First-principles data

wurtzite GaN [P63mc], interstitial Ti, charge +2, spin 1, about C3v symmetry, nucleus: Ga with 4 N at 1.93 to 2.00 Å, 3.94 Å from the atom with the most spin, mean of 3 alike | DD-PBE0 on HSE06 geometries | C<sub>Q</sub>(⁶⁹Ga) 15.4 MHz | ∫(ρ↑ − ρ↓) dV over the atom's Voronoi cell 0.001 electrons